DFT results

Mg₂Pb₃S₅ (R-3m) (uniaxial strain ε = -2% along [1-100]) was studied in DFT-HSE06, where its computed electronic band gap equals 0.53 eV.
NaGaS2 (P-3m1) was studied in WC, where its computed electronic band gap equals 1.49 eV.
Within DFT-HSE06, Mg₂Sc₂MoWO₈ (C2/m) (uniaxial strain ε = +0.75% along [010]) (remark: not the ground state) is found to have a magnetic moment of 0.00 μ_B/atom.
FrRb₂TaO₄ (I-42m) ((001) plane strained biaxially by +2%, remaining dimensions unchanged) was studied in DFT-r2SCAN, where its E(ε) − E(0) equals 4.290 meV/atom and its mean biaxial stress (tension positive) equals 1.364 GPa.